Ge/MgS, coherently strained to (110)-oriented GaAs by HSE06 with spin–orbit coupling (remark: this method failed a lab check: barrier for electrons) → CBO (MgS − Ge) 0.505 eV
In0.8125Ga0.1875As/In0.5Ga0.5As on InP(001) by HSE06 with spin–orbit coupling → CBO (In0.5Ga0.5As − In0.8125Ga0.1875As) 0.143 eV, VBO (In0.8125Ga0.1875As − In0.5Ga0.5As) 0.0871 eV, calculated bandgap of In0.8125Ga0.1875As 0.421 eV, calculated bandgap of In0.5Ga0.5As 0.652 eV
InAs/AlAs0.25Sb0.75 on In0.75Al0.25As(001) by HSE06 with spin–orbit coupling → CBO (AlAs0.25Sb0.75 − InAs) 1.19 eV, VBO (InAs − AlAs0.25Sb0.75) -0.0842 eV, calculated bandgap of InAs 0.316 eV, calculated bandgap of AlAs0.25Sb0.75 1.42 eV
InAsP (43.75% P)/InAsP (87.5% P), coherently strained to (001)-oriented InP by HSE06 with spin–orbit coupling → CBO (InAs0.125P0.875 − InAs0.5625P0.4375) 0.199 eV, VBO (InAs0.5625P0.4375 − InAs0.125P0.875) 0.269 eV, calculated bandgap of InAs0.5625P0.4375 0.767 eV, calculated bandgap of InAs0.125P0.875 1.23 eV
CaSnO3/PbTiO3, coherently strained to (001)-oriented GdScO3 by a dielectric-dependent hybrid with spin–orbit coupling (remark: this method failed a lab check: barrier for electrons) → CBO (PbTiO3 − CaSnO3) -0.643 eV
In0.1875Ga0.8125As0.625Sb0.375/Al0.5Ga0.5As0.25Sb0.75, coherently strained to (001)-oriented InP by HSE06 with spin–orbit coupling → CBO (Al0.5Ga0.5As0.25Sb0.75 − In0.1875Ga0.8125As0.625Sb0.375) 0.686 eV, VBO (In0.1875Ga0.8125As0.625Sb0.375 − Al0.5Ga0.5As0.25Sb0.75) -0.0526 eV, calculated bandgap of In0.1875Ga0.8125As0.625Sb0.375 0.552 eV, calculated bandgap of Al0.5Ga0.5As0.25Sb0.75 1.19 eV
SiGe (96.875% Ge)/SiGe (37.5% Ge), coherently strained to (001)-oriented Si by HSE06 with spin–orbit coupling → CBO (Si0.625Ge0.375 − Si0.03125Ge0.96875) -0.252 eV, VBO (Si0.03125Ge0.96875 − Si0.625Ge0.375) 0.626 eV, calculated bandgap of Si0.03125Ge0.96875 0.483 eV, calculated bandgap of Si0.625Ge0.375 0.856 eV
In0.4375Ga0.5625As0.9375Sb0.0625/Al0.6875Ga0.3125As0.4375Sb0.5625, coherently strained to (001)-oriented InP by HSE06 with spin–orbit coupling → CBO (Al0.6875Ga0.3125As0.4375Sb0.5625 − In0.4375Ga0.5625As0.9375Sb0.0625) 1.03 eV, VBO (In0.4375Ga0.5625As0.9375Sb0.0625 − Al0.6875Ga0.3125As0.4375Sb0.5625) -0.0844 eV, calculated bandgap of In0.4375Ga0.5625As0.9375Sb0.0625 0.539 eV, calculated bandgap of Al0.6875Ga0.3125As0.4375Sb0.5625 1.48 eV
ZnSe/Zn0.875Mg0.125S0.25Se0.75, coherently strained to (001)-oriented GaAs by HSE06 with spin–orbit coupling → CBO (Zn0.875Mg0.125S0.25Se0.75 − ZnSe) 0.0353 eV, VBO (ZnSe − Zn0.875Mg0.125S0.25Se0.75) 0.205 eV, calculated bandgap of ZnSe 2.32 eV, calculated bandgap of Zn0.875Mg0.125S0.25Se0.75 2.56 eV
PbTiO3/CaSnO3, coherently strained to (001)-oriented La0.5Y0.5GaO3 by a dielectric-dependent hybrid with spin–orbit coupling (remark: this method failed a lab check: barrier for electrons) → CBO (CaSnO3 − PbTiO3) 1.04 eV
InGaAs (87.5% In)/Al0.6875Ga0.3125As0.6875Sb0.3125, coherently strained to (001)-oriented In0.375Al0.625As by HSE06 with spin–orbit coupling → CBO (Al0.6875Ga0.3125As0.6875Sb0.3125 − In0.875Ga0.125As) 1.04 eV, VBO (In0.875Ga0.125As − Al0.6875Ga0.3125As0.6875Sb0.3125) 0.180 eV, calculated bandgap of In0.875Ga0.125As 0.376 eV, calculated bandgap of Al0.6875Ga0.3125As0.6875Sb0.3125 1.60 eV
InGaAs (43.75% In)/In0.375Al0.5Ga0.125As0.25P0.75, coherently strained to (001)-oriented GaAs by HSE06 with spin–orbit coupling → CBO (In0.375Al0.5Ga0.125As0.25P0.75 − In0.4375Ga0.5625As) 0.572 eV, VBO (In0.4375Ga0.5625As − In0.375Al0.5Ga0.125As0.25P0.75) 0.733 eV, calculated bandgap of In0.4375Ga0.5625As 0.784 eV, calculated bandgap of In0.375Al0.5Ga0.125As0.25P0.75 2.09 eV
InAsP (50% P)/In0.25Al0.6875Ga0.0625As, coherently strained to (001)-oriented InP by HSE06 with spin–orbit coupling → CBO (In0.25Al0.6875Ga0.0625As − InAs0.5P0.5) 0.722 eV, VBO (InAs0.5P0.5 − In0.25Al0.6875Ga0.0625As) 0.143 eV, calculated bandgap of InAs0.5P0.5 0.834 eV, calculated bandgap of In0.25Al0.6875Ga0.0625As 1.70 eV
GaAsSb (68.75% Sb)/InAlAs (31.25% In), coherently strained to (001)-oriented In0.25Ga0.75As by HSE06 with spin–orbit coupling → CBO (In0.3125Al0.6875As − GaAs0.3125Sb0.6875) 0.115 eV, VBO (GaAs0.3125Sb0.6875 − In0.3125Al0.6875As) 1.06 eV, calculated bandgap of GaAs0.3125Sb0.6875 0.727 eV, calculated bandgap of In0.3125Al0.6875As 1.90 eV
ZnSe/MgSTe (18.75% Te), coherently strained to (110)-oriented GaAs by HSE06 with spin–orbit coupling → CBO (MgS0.8125Te0.1875 − ZnSe) 0.593 eV, calculated bandgap of ZnSe 2.32 eV, calculated bandgap of MgS0.8125Te0.1875 3.17 eV
CdTe/Zn0.3125Cd0.1875Mg0.5Te, coherently strained to (001)-oriented CdTe by HSE06 with spin–orbit coupling → CBO (Zn0.3125Cd0.1875Mg0.5Te − CdTe) 0.591 eV, VBO (CdTe − Zn0.3125Cd0.1875Mg0.5Te) 0.231 eV, calculated bandgap of CdTe 1.27 eV, calculated bandgap of Zn0.3125Cd0.1875Mg0.5Te 2.09 eV
SiGe (90.625% Ge)/SiSn (6.25% Sn), coherently strained to (001)-oriented Si by HSE06 with spin–orbit coupling → CBO (Si0.9375Sn0.0625 − Si0.09375Ge0.90625) -0.368 eV, VBO (Si0.09375Ge0.90625 − Si0.9375Sn0.0625) 0.701 eV, calculated bandgap of Si0.09375Ge0.90625 0.513 eV, calculated bandgap of Si0.9375Sn0.0625 0.846 eV
Al0.8125Ga0.1875N/In0.125Al0.875N on GaN(0001) by HSE06 with spin–orbit coupling → CBO (In0.125Al0.875N − Al0.8125Ga0.1875N) -0.386 eV, calculated bandgap of Al0.8125Ga0.1875N 4.67 eV, calculated bandgap of In0.125Al0.875N 4.34 eV
In0.9375Ga0.0625As/Al0.6875Ga0.3125As0.375Sb0.625 on In0.875Al0.125As(001) by HSE06 with spin–orbit coupling → CBO (Al0.6875Ga0.3125As0.375Sb0.625 − In0.9375Ga0.0625As) 1.22 eV, VBO (In0.9375Ga0.0625As − Al0.6875Ga0.3125As0.375Sb0.625) -0.187 eV, calculated bandgap of In0.9375Ga0.0625As 0.322 eV, calculated bandgap of Al0.6875Ga0.3125As0.375Sb0.625 1.35 eV
In0.1875Ga0.8125As0.25Sb0.75/Al0.875Ga0.125As0.0625Sb0.9375, coherently strained to (001)-oriented GaSb by HSE06 with spin–orbit coupling → CBO (Al0.875Ga0.125As0.0625Sb0.9375 − In0.1875Ga0.8125As0.25Sb0.75) 0.786 eV, VBO (In0.1875Ga0.8125As0.25Sb0.75 − Al0.875Ga0.125As0.0625Sb0.9375) 0.344 eV, calculated bandgap of In0.1875Ga0.8125As0.25Sb0.75 0.313 eV, calculated bandgap of Al0.875Ga0.125As0.0625Sb0.9375 1.44 eV
In0.5Ga0.5P/In0.4375Al0.5625P on GaAs(001) by HSE06 with spin–orbit coupling → CBO (In0.4375Al0.5625P − In0.5Ga0.5P) -0.0858 eV, VBO (In0.5Ga0.5P − In0.4375Al0.5625P) 0.322 eV, calculated bandgap of In0.5Ga0.5P 1.94 eV, calculated bandgap of In0.4375Al0.5625P 2.18 eV
Si/Si0.4375Ge0.5625 on Si0.625Ge0.375(001) by HSE06 with spin–orbit coupling → CBO (Si0.4375Ge0.5625 − Si) 0.434 eV, VBO (Si − Si0.4375Ge0.5625) -0.393 eV, calculated bandgap of Si 0.875 eV, calculated bandgap of Si0.4375Ge0.5625 0.916 eV
InGaAs (87.5% In)/Al0.625Ga0.375As0.5Sb0.5, coherently strained to (001)-oriented In0.375Al0.625As by HSE06 with spin–orbit coupling → CBO (Al0.625Ga0.375As0.5Sb0.5 − In0.875Ga0.125As) 1.12 eV, VBO (In0.875Ga0.125As − Al0.625Ga0.375As0.5Sb0.5) -0.0205 eV, calculated bandgap of In0.875Ga0.125As 0.376 eV, calculated bandgap of Al0.625Ga0.375As0.5Sb0.5 1.48 eV
ZnCdSe (12.5% Zn)/MgSe, coherently strained to (001)-oriented Zn0.25Cd0.75Se by HSE06 with spin–orbit coupling → CBO (MgSe − Zn0.125Cd0.875Se) 1.20 eV, VBO (Zn0.125Cd0.875Se − MgSe) 0.833 eV, calculated bandgap of Zn0.125Cd0.875Se 1.44 eV, calculated bandgap of MgSe 3.47 eV